TlI [Fm-3m], +1% biaxial strain in the (001) plane; r²SCAN; mean electronic relative permittivity: 4.988 [experiment: unstrained TlI (Cmcm): electronic permittivity = 7.7 (square of refractive index, labelled sodium D line)]
Sn2Cu5Te7 [C2]; GGA-PBEsol; density of states within about 0.4 eV of the Fermi level: 0.271 states/eV per atom
BaIn2Al2 [Imm2]; PET-OMat-S (machine-learned potential) (remark: without LO-TO splitting); top optical phonon: 260 cm⁻¹
In4AlGa3P6As2 [Pm]; GGA-PBE; calculated band gap: 0.16 eV
Hf4ZrW3C8 [Cm]; GGA-PBEsol; density of states within about 0.4 eV of the Fermi level: 0.260 states/eV per atom
Ru3Rh [P-6m2]; PET-MAD-S 1.6 (machine-learned potential); shear modulus (Hill average): 139.0 GPa; Young's modulus (Hill average): 355.2 GPa; elastic constant C11: 460.9 GPa; elastic constant C12: 175.9 GPa; elastic constant C13: 149.6 GPa; elastic constant C33: 531.5 GPa
cubic CaTiO3 [Pm-3m]; GGA-PBEsol; Poisson's ratio (Hill average): 0.255; longitudinal speed of sound in a polycrystal: 9.215 km/s; transverse speed of sound in a polycrystal: 5.285 km/s; elastic Debye temperature: 777.7 K [experiment: CaTiO3 (Pnma): Debye temperature = 750 K; CaTiO3 (perovskite, Pnma): Poisson's ratio = 0.25, longitudinal speed of sound = 8.84 km/s (isotropic aggregate value), transverse speed of sound = 5.07 km/s (isotropic aggregate value)]
Sr2BiTaO6 [R-3]; SevenNet-0 (machine-learned potential); energy of formation: -2.58 eV per atom